hydroxylated m-HfO₂(1̄11) with 2.3 terminal and 2.3 bridging OH groups per nm², band of the bend of OH bonded to Hf (one mode per cell) at the reacting site before the step O-H* + MoOCl4 → O-MoOCl3* + HCl, 1.3 nm² cell by PBEsol (remark: not checked against measurements; other bonds also changed, which the equation doesn't show; rough, from few k-points) => per-cell infrared absorption intensity summed over x and y in the surface plane 74 km/mol
amorphous SiO₂ surface model (OH coverage = 4.1 nm⁻²), band of the bend of OH bonded to Si (mixed with the motion of the slab's own bonds; the 3rd highest in wavenumber of 3 such; one mode per cell) at the reacting site before the step O-H* + Hf(NEtMe)4 → O-Hf(NEtMe)3* + HNEtMe, 1.5 nm² cell by rev-vdW-DF2 (remark: not checked against measurements; one small patch, and a learned potential made the glass; less sure, as it couples to atoms that were held) => IR intensity per cell from the dynamic dipole normal to the surface 15 km/mol
p(2×2) buckled-dimer reconstruction of clean Si(100), band of the rock of CH3 bonded to N (the 2nd highest in wavenumber of 3 such; one mode per cell) at the reacting site after the step SiMe3(NMe2) → SiMe3* + NMe2*, 1.2 nm² cell by r2SCAN+rVV10 (remark: not checked against measurements; the product may have lower forms) => IR intensity per cell from the dynamic dipole normal to the surface 2.2 km/mol
amorphous Si3N4 with 4.3 NH2 and 4.3 NH per nm², band of the antisymmetric Si-N stretch of N bonded to Hf and three Si (the lower in wavenumber of 2 such; one mode per cell) at the reacting site after the step N-H* + HfCl4 → N-HfCl3* + HCl, 1.2 nm² cell by PBEsol (remark: not checked against measurements; one small patch, and a learned potential made the glass; the product may have lower forms) => IR intensity per cell from the dynamic dipole normal to the surface 6.4 km/mol